According to PBEsol, substitutional Na on the Sr site (Na_Sr) in orthorhombic CuSrO2 (1 in 8) has a density of states within about 0.4 eV of the Fermi level of 0.167 states/eV per atom.